First-principles data

Within r2SCAN+rVV10, LiMg6Ga2AlTe9 (C222, orthorhombic) is found to have a D_calc of 4.07 g/cm^3, an energy relative to competing phases of 75 meV/atom and a cohesive energy (E_coh) of 3.15 eV/atom.

Within r2SCAN+rVV10, ordered BeSe0.5S0.5 (I-42d, tetragonal) is found to have a D_calc of 3.43 g/cm^3, an energy relative to competing phases of 10 meV/atom and a cohesive energy (E_coh) of 4.47 eV/atom.

Cu2MgO4 (P2/m, monoclinic) was studied in r2SCAN+U, where its D_calc equals 4.12 g/cm^3 and its energy relative to competing phases equals 173 meV/atom.

Within r2SCAN, Be2Ga2O5 (Ima2, orthorhombic) is found to have a D_calc of 5.06 g/cm^3, an energy relative to competing phases of 196 meV/atom and a cohesive energy (E_coh) of 5.34 eV/atom.

Within r2SCAN+D4, Ge6S7 (Cmcm, orthorhombic) is found to have a D_calc of 3.42 g/cm^3 and an energy relative to competing phases of 31 meV/atom.

Within r2SCAN+U, CsTlCu2O2 (Imm2, orthorhombic) is found to have a D_calc of 6.24 g/cm^3 and an energy relative to competing phases of 28 meV/atom.

Ba2AgO4 (I4/mmm, tetragonal) was studied in r2SCAN, where its D_calc equals 6.56 g/cm^3, its energy relative to competing phases equals 43 meV/atom, its cohesive energy (E_coh) equals 4.38 eV/atom and its D(E_F) equals 0.09 per eV per atom.

AuGe2 (Pbca, orthorhombic) was studied in rev-vdW-DF2, where its D_calc equals 9.50 g/cm^3, its energy relative to competing phases equals 37 meV/atom and its D(E_F) equals 0.37 per eV per atom.

BN (P42/mnm) was studied in r2SCAN, where its D_calc equals 3.35 g/cm^3, its energy relative to competing phases equals 169 meV/atom and its cohesive energy (E_coh) equals 6.70 eV/atom. In the lab, BN (phase not stated) shows a density of 2.27 g/cm³ (theoretical density) and a cohesive energy of 1299 kJ/mol, or 6.732 eV per atom (heats of formation).

V3MoN4 (Fmm2, orthorhombic) was studied in r2SCAN, where its D_calc equals 7.11 g/cm^3, its energy relative to competing phases equals 9 meV/atom, its cohesive energy (E_coh) equals 6.00 eV/atom and its D(E_F) equals 0.29 per eV per atom.

Within r2SCAN, Al2Si5C5N2 (R3m, rhombohedral) is found to have a D_calc of 3.23 g/cm^3, an energy relative to competing phases of 33 meV/atom and a cohesive energy (E_coh) of 6.23 eV/atom.

Sr2CuNb5O10 (Pma2, orthorhombic) was studied in r2SCAN, where its D_calc equals 6.12 g/cm^3, its energy relative to competing phases equals 56 meV/atom and its cohesive energy (E_coh) equals 6.45 eV/atom.